Simulation summary

compound	system	functional	remark	C_Q(¹⁷O) [MHz]
amorphous In-Ga oxide (In:Ga = 2:1)	O atom (bonded to 2 In and 1 Ga; 2.02 Å from the defect) at interstitial H (charge -1; as a hydroxyl; nearest metals In at 2.8 Å, In at 2.9 Å, Ga at 2.9 Å, In at 3.0 Å and In at 3.1 Å)	LAK on r2SCAN geometries	such values missed their lab check; a learned potential made the glass; metals trap two of the electrons, and in HSE06 such forms are almost never as stable as charge +1; includes a lasting rearrangement of the glass	3.86
non-crystalline Ga-Zn oxide of metal composition Ga:Zn = 1:2	O atom (bonded to 1 Ga and 3 Zn; 2.65 Å from the defect) at an O vacancy holding one H (charge -1; as H on metal; the missing O was bonded to 1 Ga and 2 Zn; nearest metals Zn at 1.3 Å, Zn at 2.0 Å, Ga at 2.7 Å, Ga at 3.2 Å and Ga at 3.4 Å)	LAK on r2SCAN geometries	such values missed their lab check; a learned potential made the glass; metals trap two of the electrons, and in HSE06 such forms are almost never as stable as charge +1	-3.13